Calculated properties

When triclinic Ba2Fe3O8 in P-1 is calculated with r²SCAN+U, the electron density of states mass is 7.1 m_e, the effective density of conduction states at 300 K is 4.7e+20 per cm³, the distance to the next conduction band of its spin is 0.01 eV, the hole mass is 3.5 m_e, the hole density of states mass is 5.5 m_e and the effective density of valence states at 300 K is 3.2e+20 per cm³.

When monoclinic La6OsCl11 in C2/m is calculated with r²SCAN+rVV10, the electron density of states mass is 11 m_e, the effective density of conduction states at 300 K is 9.7e+20 per cm³, the distance to the next conduction band of its spin is 0.53 eV, the hole mass is 5.4 m_e, the hole density of states mass is 7.8 m_e and the effective density of valence states at 300 K is 5.4e+20 per cm³.

We ran r²SCAN+U+rVV10 on triclinic K6Co3Cl14 in P1 and found that its electron density of states mass is 8.0 m_e, its effective density of conduction states at 300 K is 5.7e+20 per cm³, its distance to the next conduction band of its spin is 0.35 eV, its distance to the conduction bottom of the other spin is 3.27 eV, its hole mass is 14 m_e and its hole density of states mass is 9.3 m_e.

We ran DFT-r2SCAN on trigonal CsRbBiF6 in P-31c and found that its electron density of states mass is 10 m_e, its effective density of conduction states at 300 K is 8.4e+20 per cm³, its distance to the next conduction band of its spin is 0.00 eV, its hole density of states mass is 21 m_e and its effective density of valence states at 300 K is 2.4e+21 per cm³.